{"formula": "h-BN-type zinc oxide", "sg": "No. 194", "observed": "ZnO (P63mc): band gap = 3.3 eV (298 K); ZnO (phase not stated): band gap = 3.4 eV (Zn-excess phosphor)", "xc": "HSE06", "theoretical smallest direct gap [eV]": 2.80, "theoretical Eg (with SOC) [eV]": 2.72}
{"formula": "rhombohedral Y₈Si₃SeS₄", "sg": "No. 166", "xc": "r2SCAN", "reflectance at 450 nm [%]": 31, "reflectance at 550 nm [%]": 33, "reflectance at 633 nm [%]": 35, "reflectance at 650 nm [%]": 35}
{"formula": "hexagonal Mg₂PdAl intermetallic", "sg": "No. 194", "xc": "r2SCAN", "ρλ figure of merit along the worst transport axis [×10⁻¹⁶ Ω m²]": 26.2}
{"formula": "ThHSI", "sg": "R3m", "xc": "r2SCAN+rVV10", "VBM-referenced center of mass of the occupied S 3p partial DOS [eV]": -1.11, "iodine 5p occupation number per atom": 5.1, "VBM-referenced center of mass of the occupied I 5p partial DOS [eV]": -1.58}